Crystal	Space group	Functional	Remark	E_f [eV/atom]
MnW3Co8	P-4m2, #115	HSE06	doubtful: it includes the strain energy of another functional's geometry	0.11
HfMo2VO8	C222	SCAN	not the ground state; doubtful: it includes the strain energy of another functional's geometry	-2.58
WAlCu	I4mm, #107	PET-OMat-S (machine-learned potential)	-	0.06
CaGa2Po4	I422, #97	HSE06	doubtful: it includes the strain energy of another functional's geometry	-0.60